Hf$_5$ScN$_4$ (#12), C$_{\mathrm{i}}$ center / r2SCAN / binding energy E$_b$ of one inserted C atom 2.78 eV / excess volume of the cell with one added C atom over the pristine cell 1.5 Å3 / total magnetic moment of the cell with one extra C atom relative to the pristine cell 0.00 μ_B
Y$_4$Si$_3$ (#220), C$_{\mathrm{i}}$ center / r2SCAN / binding energy E$_b$ of one inserted C atom -1.00 eV / excess volume of the cell with one added C atom over the pristine cell 1.6 Å3 / total magnetic moment of the cell with one extra C atom relative to the pristine cell 0.00 μ_B
Sc$_5$Si$_3$ (#193), C$_{\mathrm{i}}$ center / r2SCAN / binding energy E$_b$ of one inserted C atom 1.07 eV / excess volume of the cell with one added C atom over the pristine cell 2.6 Å3 / total magnetic moment of the cell with one extra C atom relative to the pristine cell 0.00 μ_B
monoclinic Nb$_6$C$_5$, C$_{\mathrm{i}}$ center / r2SCAN / binding energy E$_b$ of one inserted C atom -0.20 eV / excess volume of the cell with one added C atom over the pristine cell 0.5 Å3 / total magnetic moment of the cell with one extra C atom relative to the pristine cell 0.00 μ_B